MgScO(BO3) (Pnma, #62), at a temperature of 600 K by DFT (r2SCAN) → lattice component of thermal conductivity (κ_l) 3.6 W/m-K, isotopically pure κ_ph 3.7 W/m-K, κ_L at 100 nm grain size 3.1 W/m-K, phonon thermal diffusivity D_ph 1.0 mm²/s, C_V 3.51 MJ/(m³ K), heat-capacity-weighted anharmonic linewidth (% of frequency) 5.0
TlRe3Se4Cl2 (P-1, #2), at a temperature of 300 K by r²SCAN+rVV10 → lattice component of thermal conductivity (κ_l) 0.59 W/m-K, isotopically pure κ_ph 0.60 W/m-K, κ_L at 100 nm grain size 0.48 W/m-K, phonon thermal diffusivity D_ph 0.36 mm²/s, C_V 1.64 MJ/(m³ K), heat-capacity-weighted anharmonic linewidth (% of frequency) 2.1
Cu2ZnO4 (R3m), at 600 K by DFT (r2SCAN) → lattice component of thermal conductivity (κ_l) 7.7 W/m-K, isotopically pure κ_ph 7.8 W/m-K, κ_L at 100 nm grain size 5.1 W/m-K, phonon thermal diffusivity D_ph 2.0 mm²/s, C_V 3.84 MJ/(m³ K), heat-capacity-weighted anharmonic linewidth (% of frequency) 3.1
Al2O3 (Pbca, #61), at a temperature of 600 K by DFT (r2SCAN) → lattice thermal conductivity κ_L in the a direction 10 W/m-K, phonon thermal conductivity along b 8.8 W/m-K, lattice thermal conductivity κ_l in the c direction 8.8 W/m-K
MgF2 (I4_1/amd, #141), at a temperature of 300 K by DFT (r2SCAN) → lattice thermal conductivity κ_L in the a direction 19 W/m-K, phonon thermal conductivity along b 19 W/m-K, lattice thermal conductivity κ_l in the c direction 9.9 W/m-K [observed: MgF2 (P42/mnm): thermal conductivity 21 W/(m K) (single crystal, in the basal plane); MgF2 (rutile, P42/mnm): thermal conductivity 21 W/(m K) (single crystal, along c, 300 K)]
MnZr(BO3)2 (R-3, #148), at a temperature of 600 K by r²SCAN+U → lattice thermal conductivity κ_L in the a direction 3.8 W/m-K, phonon thermal conductivity along b 3.8 W/m-K, lattice thermal conductivity κ_l in the c direction 2.7 W/m-K
Ca3Al2N4 (Pnna, #52), at a temperature of 600 K by DFT (r2SCAN) → lattice component of thermal conductivity (κ_l) 2.7 W/m-K, isotopically pure κ_ph 2.7 W/m-K, κ_L at 100 nm grain size 2.5 W/m-K, phonon thermal diffusivity D_ph 0.97 mm²/s, C_V 2.77 MJ/(m³ K), heat-capacity-weighted anharmonic linewidth (% of frequency) 4.2
BiAlIrO6 (P-31c, #163), at a temperature of 300 K by DFT (r2SCAN) → lattice thermal conductivity κ_L in the a direction 4.8 W/m-K, phonon thermal conductivity along b 4.8 W/m-K, lattice thermal conductivity κ_l in the c direction 4.0 W/m-K
Y2ZrS5 (Pnma), at 600 K by DFT (r2SCAN) → lattice component of thermal conductivity (κ_l) 1.8 W/m-K, isotopically pure κ_ph 1.8 W/m-K, κ_L at 100 nm grain size 1.5 W/m-K, phonon thermal diffusivity D_ph 0.91 mm²/s, C_V 1.98 MJ/(m³ K), heat-capacity-weighted anharmonic linewidth (% of frequency) 3.7
NiGa2TeO6 (C2/c), at 300 K by r²SCAN+U → lattice component of thermal conductivity (κ_l) 7.7 W/m-K, isotopically pure κ_ph 7.8 W/m-K, κ_L at 100 nm grain size 4.8 W/m-K, phonon thermal diffusivity D_ph 2.9 mm²/s, C_V 2.67 MJ/(m³ K), heat-capacity-weighted anharmonic linewidth (% of frequency) 1.8
K4BeAs2 (R-3m, #166), at a temperature of 300 K by r²SCAN+rVV10 → lattice component of thermal conductivity (κ_l) 1.4 W/m-K, isotopically pure κ_ph 1.4 W/m-K, κ_L at 100 nm grain size 1.1 W/m-K, phonon thermal diffusivity D_ph 1.2 mm²/s, C_V 1.15 MJ/(m³ K), heat-capacity-weighted anharmonic linewidth (% of frequency) 3.2
SrTiGeO5 (P2_1/c, #14), at a temperature of 300 K by DFT (r2SCAN) → lattice thermal conductivity κ_L in the a direction 4.4 W/m-K, phonon thermal conductivity along b 3.7 W/m-K, lattice thermal conductivity κ_l in the c direction 3.3 W/m-K
SrMg2F6 (P-31m, #162), at a temperature of 300 K by DFT (r2SCAN) → lattice component of thermal conductivity (κ_l) 5.4 W/m-K, isotopically pure κ_ph 5.4 W/m-K, κ_L at 100 nm grain size 4.1 W/m-K, phonon thermal diffusivity D_ph 2.1 mm²/s, C_V 2.55 MJ/(m³ K), heat-capacity-weighted anharmonic linewidth (% of frequency) 2.3
CdBeTe2 (Pna2_1, #33), at a temperature of 600 K by r²SCAN+rVV10 → lattice component of thermal conductivity (κ_l) 2.6 W/m-K, isotopically pure κ_ph 2.6 W/m-K, κ_L at 100 nm grain size 1.4 W/m-K, phonon thermal diffusivity D_ph 1.8 mm²/s, C_V 1.45 MJ/(m³ K), heat-capacity-weighted anharmonic linewidth (% of frequency) 2.2
Pt2IrO6 (C2/m, #12), at a temperature of 300 K by r²SCAN+rVV10 → lattice thermal conductivity κ_L in the a direction 99 W/m-K, phonon thermal conductivity along b 140 W/m-K, lattice thermal conductivity κ_l in the c direction 78 W/m-K
BaSm2O4 (Pnma, #62), at a temperature of 300 K by DFT (r2SCAN) → lattice thermal conductivity κ_L in the a direction 2.9 W/m-K, phonon thermal conductivity along b 6.2 W/m-K, lattice thermal conductivity κ_l in the c direction 2.6 W/m-K